[r²SCAN with spin–orbit coupling] CeTl2As2O6 (space group C2/m, #12): r2SCAN gap with SOC = 0.80 eV
[r²SCAN with spin–orbit coupling] KCN (space group Cc, #9): r2SCAN gap with SOC = 5.60 eV
[r²SCAN with spin–orbit coupling] Mg2Li2Si4O11 (space group P-1, #2): r2SCAN gap with SOC = 5.87 eV
[r²SCAN with spin–orbit coupling] Sr8P5F (space group I-4, #82): r2SCAN gap with SOC = 1.37 eV
[r²SCAN with spin–orbit coupling] ordered Rb0.5Na0.5AlCl4 (space group R-3, #148): r2SCAN gap with SOC = 6.25 eV
[r²SCAN with spin–orbit coupling] GaInZnTe4 (space group I-4, #82): r2SCAN gap with SOC = 1.19 eV
[r²SCAN with spin–orbit coupling] AlTlTe2 (space group C2/m, #12): r2SCAN gap with SOC = 0.89 eV
[r²SCAN with spin–orbit coupling] C2H4N5NaO6 (space group C2/c, #15): r2SCAN gap with SOC = 3.25 eV